{"compound": "MgGeO3", "space_group": "R3c", "method": "a fit to the RPA's screening (on r2SCAN's bands)", "inverse screening length [Å⁻¹]": 1.48}
{"compound": "TiW3", "space_group": "Fm-3m", "method": "r2SCAN", "net spin moment [μ_B/atom]": 0.00}
{"compound": "Ac2NiCrO6", "space_group": "#12", "method": "r2SCAN+U fit to orders", "spin-wave bandwidth (total-energy mapping method) [meV]": 113, "Curie-Weiss temperature from energy mapping [K]": 197, "mean-field Curie temperature from energy mapping [K]": 198, "magnon stiffness by total-energy mapping analysis [meV Å²]": 85}
{"compound": "RuIrTaSe6", "space_group": "#163", "method": "r2SCAN+rVV10", "calculated E_gap [eV]": 0.00}
{"compound": "CrFe3As3", "space_group": "#63", "method": "r2SCAN+rVV10", "remark": "the magnetic order is undecided", "net spin moment [μ_B/atom]": 1.57}
{"compound": "ScNb3Mn4Be4", "space_group": "#25", "method": "r2SCAN", "formation energy from the elements [eV per atom]": -0.09}
{"compound": "Fe2TiO5", "space_group": "#12", "method": "r2SCAN+U", "shear modulus of elasticity [GPa]": 50, "modulus of elasticity [GPa]": 133}
{"compound": "ScSnSbS5", "space_group": "P21/m", "method": "PET-MAD, harmonic, on a structure that the potential relaxed and DFT didn't", "lowest Γ-point optical phonon frequency from a machine-learned potential (negative if imaginary) [cm^-1]": 15, "maximum phonon frequency at Γ from a machine-learned interatomic potential (no NAC) [cm^-1]": 359, "lowest phonon frequency at cell-doubling wavevectors from a machine-learning potential (negative if imaginary) [cm^-1]": 7, "largest imaginary phonon frequency from a machine-learning potential (given as negative, 0 if none) [cm^-1]": 0, "maximum phonon frequency (machine-learning potential) [cm^-1]": 368, "average phonon frequency from a machine-learning interatomic potential [cm^-1]": 200}
{"compound": "CuSbTe2", "space_group": "#166", "method": "r2SCAN+rVV10", "density ρ [g/cm³]": 7.27, "signed distance to the hull of all other phases (positive above) [meV atom⁻¹]": 92, "cohesive energy E_c [eV per atom]": 3.00, "electronic DOS g(E_F) [per eV per atom]": 0.33}
{"compound": "B20 MnSi", "space_group": "P213", "measured": "density 5.82 g/cm³", "method": "r2SCAN", "density ρ [g/cm³]": 5.83, "cohesive energy E_c [eV per atom]": 4.28, "electronic DOS g(E_F) [per eV per atom]": 0.247}
{"compound": "PdHfO2", "space_group": "#166", "method": "HSE06", "calculated smallest direct band-gap energy E_g,dir [eV]": 0.46}
{"compound": "ordered Hg0.25Zn0.75S", "space_group": "#31", "method": "r2SCAN", "bulk modulus B [GPa]": 73}